B4 OZn, Os-on-Zn substitution (OsZn), charge +3, spin 1/2, about Cs symmetry, nucleus: Zn with 4 O at 1.95 to 2.08 Å, 3.43 Å from the atom with the most spin by HSE06 hybrid DFT (remark: the isotropic part lacks core polarization) -> ⁶⁷Zn Fermi contact parameter a 6.48 MHz, Zn-67 anisotropic HFCC A$_{dip}$ (A∥ = A$_{iso}$ + 2A_dip) 0.80 MHz